DFT (r2SCAN) run on HfZrO (space group P21/c) finished: intrinsic resistivity at 300 K = 42 uOhm cm
DFT (r2SCAN) run on Pt5B2 (space group C2/c) finished: width of the photon-energy interval showing hyperbolic behaviour = 0.00 eV, chroma C* = 7, L* = 79, colour coordinate a* = 1, CIELAB b* = 7, minimum ħω_p over polarizations = 3.31 eV
hybrid DFT (HSE06) run on BaAs2 (space group Pc) finished: HSE06 BTE lattice thermal conductivity κL in the best-conducting direction at 300 K = 0.43 W m⁻¹ K⁻¹
r2SCAN+U run on CuGeO3 (space group R-3) (remark: without scattering by spins) finished: κL along a at 300 K (BTE, r2SCAN+U) = 3.04 W m⁻¹ K⁻¹, lattice thermal conductivity along the b axis at 300 K (BTE, r2SCAN+U) = 3.04 W m⁻¹ K⁻¹, κL along c at 300 K (r2SCAN+U, phonon BTE) = 3.81 W m⁻¹ K⁻¹, largest eigenvalue of κ_lat (r2SCAN+U, phonon BTE, T = 300 K) = 3.81 W m⁻¹ K⁻¹, average κL at 300 K without isotope scattering (r2SCAN+U, phonon BTE) = 3.32 W m⁻¹ K⁻¹
an index that was given by hand run on CaMo5O8 (space group P21/c), gap: HSE06, wavelength: 633, pitch: 285, height: 316 (remark: with an index that was given by hand) finished: efficiency of one zone of a flat lens at a wavelength of 633 nm = 30.6 %, film refractive index at 633 nm = 3.00, extinction coefficient k of the film at 633 nm = 0.20
hybrid DFT (HSE06) run on MgAl10GeN12 (space group P-42m) finished: net magnetization = 0.0 μB/atom
DFT (r2SCAN) run on monoclinic LiYO2 finished: r2SCAN phonon thermal conductivity in the a direction at 300 K from Boltzmann transport theory = 7.38 W m⁻¹ K⁻¹, κL along b at 300 K (r2SCAN, phonon BTE) = 6.97 W m⁻¹ K⁻¹, κL,c(300 K) from DFT (r2SCAN) + phonon BTE = 6.35 W m⁻¹ K⁻¹, MFP below which phonons contribute 50% of κ_lat at 300 K (r²SCAN, BTE) = 34.7 nm, r2SCAN-BTE orientationally averaged lattice thermal conductivity at 300 K in the isotopically pure limit = 7.10 W m⁻¹ K⁻¹, proportion of heat-carrying phonon scattering due to four-phonon interactions in an r2SCAN BTE calculation at 300 K = 4.5 %
DFT (r2SCAN) run on ZrTa5C6 (space group C2/m) finished: ρph(300 K) along the best-conducting direction (r2SCAN) = 21.08 uOhm cm